| crystal | symmetry | case | theory | remark | result |
|---|---|---|---|---|---|
| coldwellite (Pd₃Ag₂S) | - | neutral antisite S on the Pd sublattice, 24-atom host supercell | BLYP | - | density of states N(E) averaged over approximately EF ± 0.4 eV 0.331 states/eV per atom |
| Pt4CuAl3 | C2/m | Ga substituting for Al (next to 4 Al and 8 Pt), 1 in 12 | r2SCAN+SOC | - | density of states N(E) averaged over approximately EF ± 0.4 eV 0.230 states/eV per atom |
| BiP | P2/m | neutral Bi vacancy, 32-atom cell | HSE | - | density of states N(E) averaged over approximately EF ± 0.4 eV 0.231 states/eV per atom |
| intermetallic HfTi₅Ga₆ | Immm | - | r²SCAN | - | density of states N(E) averaged over approximately EF ± 0.4 eV 0.639 states/eV per atom |
| LaFeCN | P4/nmm | Ga at the Fe position, 1 in every 8 substituted | GGA-PBEsol | - | density of states N(E) averaged over approximately EF ± 0.4 eV 0.457 states/eV per atom; spin polarization ratio near the Fermi energy -0.99 %; total spin moment ms of the cell 1.218 μ_B; largest on-site spin moment 0.442 μ_B |
| intermetallic VCrFeGa | F-43m | In at the Ga position, 1 in every 8 substituted | r²SCAN | doubtful | density of states N(E) averaged over approximately EF ± 0.4 eV 0.727 states/eV per atom; spin polarization ratio near the Fermi energy 2.05 %; total spin moment ms of the cell 27.3 μ_B; largest on-site spin moment 2.758 μ_B |
| Ru2NiAgAl6 | C2 | Zn substituting for Al (site 4 of 6), 1 in 18 | HSE | - | density of states N(E) averaged over approximately EF ± 0.4 eV 0.175 states/eV per atom |
| Y3Co | Pnma | - | GGA-PBEsol | - | density of states N(E) averaged over approximately EF ± 0.4 eV 1.124 states/eV per atom |
| HfZr₂CN₂ | I4/mmm | O at the C position, 1 in every 5 substituted | GGA-PBEsol | - | density of states N(E) averaged over approximately EF ± 0.4 eV 0.299 states/eV per atom |
| 1T-NbSe2 | P-3m1 | - | rev-vdW-DF2 | - | density of states N(E) averaged over approximately EF ± 0.4 eV 0.546 states/eV per atom |
| Ti₅NbAl₂C₄ (titanium niobium aluminum carbide) | P3m1 | neutral Nb vacancy, 48-atom host supercell | GGA-PBEsol | - | density of states N(E) averaged over approximately EF ± 0.4 eV 0.367 states/eV per atom |
| Hf5ZrC3N3 | Amm2 | S substituting for N (next to 5 Hf and 1 Zr), 16.7% S | SCAN | - | density of states N(E) averaged over approximately EF ± 0.4 eV 0.215 states/eV per atom |
| NiAs-type titanium monoselenide | P6₃/mmc | - | HSE | - | density of states N(E) averaged over approximately EF ± 0.4 eV 0.405 states/eV per atom |
| intermetallic Ca₂Ag₄Zn₃Al | C222 | - | r2SCAN+SOC | doubtful | density of states N(E) averaged over approximately EF ± 0.4 eV 0.398 states/eV per atom |
| intermetallic Co₃Cu₄Al | P3m1 | - | GGA-PBEsol | - | density of states N(E) averaged over approximately EF ± 0.4 eV 0.693 states/eV per atom; spin polarization ratio near the Fermi energy -49.08 %; largest on-site spin moment 1.642 μ_B |
| SRO | I4/mcm | Ge at the O position (6-fold site), 1 in every 24 substituted | BLYP | - | density of states N(E) averaged over approximately EF ± 0.4 eV 0.504 states/eV per atom; spin polarization ratio near the Fermi energy -17.19 %; total spin moment ms of the cell 12.97 μ_B; largest on-site spin moment 1.274 μ_B |
| alpha-molybdenum diboride | - | - | r2SCAN+SOC | - | density of states N(E) averaged over approximately EF ± 0.4 eV 0.475 states/eV per atom |
| Y₈Pt₃PSe₄ | R-3m | - | GGA-PBEsol | - | density of states N(E) averaged over approximately EF ± 0.4 eV 0.627 states/eV per atom |
| Ca₂Pt₃AlGe₄ (calcium platinum aluminum germanide) | P-4m2 | neutral Ca vacancy, 30-atom host supercell | r2SCAN+SOC | - | density of states N(E) averaged over approximately EF ± 0.4 eV 0.429 states/eV per atom |
| Mg4SnSb | P4/mmm | - | MS-PBEl | doubtful | density of states N(E) averaged over approximately EF ± 0.4 eV 0.374 states/eV per atom |
| intermetallic WFe₄Zn | F-43m | Mn at the Fe position, 1 in every 16 substituted | HSE | - | density of states N(E) averaged over approximately EF ± 0.4 eV 0.446 states/eV per atom; spin polarization ratio near the Fermi energy -5.81 %; total spin moment ms of the cell 33.89 μ_B; largest on-site spin moment 3.126 μ_B |
| rock-salt TaC | Fm-3m | Ir substituting for Ta, 1 in 16 | HSE12 | - | density of states N(E) averaged over approximately EF ± 0.4 eV 0.236 states/eV per atom |
| intermetallic Hf₄InGa | P4/mcc | neutral In vacancy, 24-atom host supercell | r²SCAN | - | density of states N(E) averaged over approximately EF ± 0.4 eV 0.877 states/eV per atom |
| intermetallic Zr₃Cr₈Al | P3m1 | neutral Cr vacancy (site 2 of 4), 36-atom host supercell | LDA | - | density of states N(E) averaged over approximately EF ± 0.4 eV 1.062 states/eV per atom |